HfPSe [Immm, orthorhombic] was studied in r²SCAN (remark: metallic, and in good metals electrons carry most of the heat), where its bulk-to-shear modulus ratio equals 1.46, its speed of longitudinal sound waves equals 5.14 km s⁻¹, its sound velocity v_T (shear mode) equals 3.07 km s⁻¹, its v_m equals 3.40 km s⁻¹, its Debye temperature (Θ_D) equals 380 K and its lower limit of lattice thermal conductivity equals 0.89 W/(m·K).

Tm4Mn4Sn7 [I4/mmm, tetragonal] was studied in r²SCAN (remark: metallic, and in good metals electrons carry most of the heat), where its bulk-to-shear modulus ratio equals 1.48, its speed of longitudinal sound waves equals 3.95 km s⁻¹, its sound velocity v_T (shear mode) equals 2.35 km s⁻¹, its v_m equals 2.60 km s⁻¹, its Debye temperature (Θ_D) equals 276 K and its lower limit of lattice thermal conductivity equals 0.61 W/(m·K).

Sr3Mg2In [P-3m1, trigonal] was studied in r²SCAN (remark: metallic, and in good metals electrons carry most of the heat), where its bulk-to-shear modulus ratio equals 1.66, its speed of longitudinal sound waves equals 3.60 km s⁻¹, its sound velocity v_T (shear mode) equals 2.08 km s⁻¹, its v_m equals 2.31 km s⁻¹, its Debye temperature (Θ_D) equals 210 K and its lower limit of lattice thermal conductivity equals 0.40 W/(m·K).

NbZnGaAl [I-4m2] was studied in r²SCAN (remark: metallic, and in good metals electrons carry most of the heat), where its bulk-to-shear modulus ratio equals 1.59, its speed of longitudinal sound waves equals 6.02 km s⁻¹, its sound velocity v_T (shear mode) equals 3.52 km s⁻¹, its v_m equals 3.90 km s⁻¹, its Debye temperature (Θ_D) equals 464 K and its lower limit of lattice thermal conductivity equals 1.2 W/(m·K).